First-principles data

TASK gives a vacancy on the Si site near the SiO₂-on-4H-SiC(1-100) interface (at a depth of 2.8 Å in the 4H-SiC from interface 1, site bound to 4 C) (remark: one site in one model; a metastable level in HSE06; the defect moves or rebonds away from this site; the same calculation in HSE06 missed its lab check) a transition level above valence band of 4H-SiC (+1/0) of 1.88 eV and a transition level above valence band of 4H-SiC (0/-1) of 0.85 eV. LDA on r2SCAN+rVV10 geometries gives a shorted capacitor of wurtzite Al0.86Sc0.14N (0001) between Co(0001) electrodes (8 cation planes thick, ordered alloy with zigzag chains of the rarer cation, hcp Co strained to fit the film, abrupt single-domain model) (remark: not checked against measurements; an electrode reconstructed) an out-of-plane electric field in the film (negative if it opposes the polarization) of 1.1 MV/cm. r2SCAN+rVV10 gives Hf(NMe2)4/ZrN(100), bare surface (molecular adsorption, coverage 0.73 nm⁻²) a shortest bond from adsorbate N to surface Zr of 2.40 Å, a shortest bond from adsorbate Hf to surface N of 2.33 Å, a largest change in Hf-N bond length on adsorption of 0.180 Å, a largest change in C-N bond length on adsorption of 0.022 Å and a largest change in C-H bond length on adsorption of -0.013 Å. ωB97M-V/C-PCM//B3LYP-D4 predicts that the aqueous cleavage of the Ge-O bond of Ge(GeH3)3-OGeH3 (a cluster model of germanium's native oxide) by HF with H3O⁺ (with 3 extra water molecules treated explicitly, 1 mol L⁻¹ preassembled etchant, via an associative pathway) (remark: this method missed its lab check; a structure keeps a stray imaginary mode) has a Gibbs energy of the reactant complex relative to the separated reactants (25 °C) of 27.5 kJ/mol. r2SCAN gives Sn at the Σ13 (31-40)[0001] symmetric tilt grain boundary in hcp Ru (solute swapped for a Ru atom 0.9 Å from the plane of the boundary, one per 0.83 nm² of boundary area) (remark: this method missed its lab check) a segregation energy from a substitutional site in bulk Ru (negative if bound) of -0.87 eV. RPBE predicts that an As dangling bond (backed by one Al, one Ga and one In) near the interface of Al2O3 on As-terminated In0.5Ga0.5As(001) (1.1 Å into the In0.5Ga0.5As from interface 1, the upper As-terminated (001) face of In0.5Ga0.5As against Al2O3, total charge 0, reaction: As-H + H′2 → As-H′ + HH′) (remark: one path at one site in one model; an end point may not be fully relaxed; more than one step, with one saddle converged; the path dips below its end; not checked against measurements) has a reverse barrier of 0.57 eV. PBEsol ΔSCF on r2SCAN+rVV10 geometries predicts that a C atom (in C9H21O3Ti; bonded to H, O and 2 C; one of 3 alike) of the adsorbed product of the step O-H* + Ti(OiPr)4 → O-Ti(OiPr)3* + iPrOH on ZrO₂(001) (monoclinic, hydroxylated, bridging OH at 7.5 nm⁻²) (at a coverage of 0.93/nm²) (remark: its lab check passed, but had no case like this; the product may have lower forms) has a core-level C 1s binding energy (from the vacuum level of the adsorbate-free surface, calibrated to one measured line) of 291.35 eV. r2SCAN+rVV10 predicts that the reaction OH* + H* → H2O(g) (recombinative desorption) at an adatom and the nearest rest atom (N-H and Al-OH) on otherwise H-covered AlN(0001)-2×2 with N adatoms (1.00 nm² cell) (remark: this method missed its lab check on barriers; other bonds change too; the saddle may be that of another motion) has a reverse barrier (from the adsorbed products) of 1.18 eV and an overall barrier (largest rise from any state to a later one, desorption included) of 4.33 eV. B3LYP-D4/C-PCM gives the intermediate in the aqueous cleavage of the Si-O bond of Si(OH)-O at a bridgehead of the cage Si(OSiH2O)3SiH (a cluster model of SiO2) by water (helped by H3PO4) (3 further explicit waters, etchant at 1 mol/L, associative path; at this point: adduct) a Si-O distance (bond to the leaving group) of 1.806 Å. HSE06 predicts that near-interfacial V_O in an amorphous La₂O₃/HfO₂ bilayer, both layers amorphous (5.4 Å into the amorphous HfO2 from interface 1, total charge +1, reaction: H in the O vacancy → the vacancy + H on a nearby anion) (remark: one path at one site in one model; a higher saddle may be missing; not checked against measurements) has a forward barrier of 3.36 eV and a reverse barrier of 0.70 eV. LDA predicts that vacancy-compensated Zn-doped Hf₀.₅Zr₀.₅O₂ (monoclinic, P21/c) with 3.12% Zn on cation sites and 1.56% vacancies on O sites (epitaxial constraint: polar phase (111), biaxial strain +2%, orientation of lowest energy for this phase, 1 SQS, Zr₁₆Hf₁₅ZnO₆₃) (remark: not checked against measurements) has an energy relative to the polar Pca21 film of -14.3 meV per formula unit. HSE06 predicts that Ga on As's site next to Si on As's site in zinc-blende GaAs (F-43m) (in its lowest form at each charge) (remark: the spin is unsure) has a transition level above the valence band top at a hydrostatic volume change of -1.5% (0/-1) of 0.334 eV, a transition level above the valence band top at a hydrostatic volume change of +1.5% (0/-1) of 0.342 eV, a transition level above the valence band top at +2% biaxial strain in the (001) plane in the most favourable orientation (0/-1) of 0.236 eV, a transition level above the valence band top at -1% strain under uniaxial stress along [110] in the most favourable orientation (0/-1) of 0.260 eV and a transition level above the valence band top at +1% strain under uniaxial stress along [110] in the most favourable orientation (0/-1) of 0.327 eV. detailed balance with unit sticking on r2SCAN+rVV10//rev-vdW-DF2 predicts that Al(CH3CH(CH2)CH3)2(iPr-amd) adsorbed on Al/Cu-terminated η2-CuAl(001) (axes b < c < a) (iPr-amd: N,N'-diisopropylacetamidinate) (remark: the same calculation in rev-vdW-DF2 missed its lab check on binding energies; some starts fell apart, so it may be short-lived) has a log10 of the desorption rate constant in s⁻¹ (200 °C) of 6.9, a log10 of the desorption rate constant in s⁻¹ (300 °C) of 9.5 and a log10 of the desorption rate constant in s⁻¹ (400 °C) of 11.3. binary-encounter-Bethe (BEB) theory on Hartree-Fock orbitals with an ωB97M-V threshold predicts that gaseous InMe2(OMe) (name: methoxodimethylindium) (remark: this method missed its lab check) has a peak total electron-impact ionization cross section of 14.9 Å². HSE06 on r2SCAN geometries predicts that a Zn atom (neighbours O at 1.89, 2.00, 2.02 and 2.06 Å; nearest metal In at 2.98 Å; 3.1 Å from the defect) at an O vacancy (charge +2; the missing O was bonded to 2 In and 1 Ga; nearest metals In at 2.0 Å, Ga at 2.1 Å, In at 2.7 Å, Zn at 3.1 Å and Ga at 3.1 Å) in amorphous In-Ga-Zn oxide (In:Ga:Zn = 4:1:1) (remark: such values missed their lab check; a learned potential made the glass) has a quadrupole coupling C_Q of ⁶⁷Zn of 31.2 MHz and a field-gradient asymmetry η of 0.31. RPBE on rescaled r2SCAN geometries predicts that F trapped at a vacancy of B in NbB2 (P6/mmm) (F next to 1 B) (remark: not checked against measurements; the real crystal is probably full of vacancies, unlike this ideal one) has a binding energy of interstitial F to the vacancy (positive if they attract, without zero-point energy) of 2.21 eV and a binding energy of interstitial F to the vacancy (positive if they attract, with zero-point energy from r2SCAN) of 2.22 eV.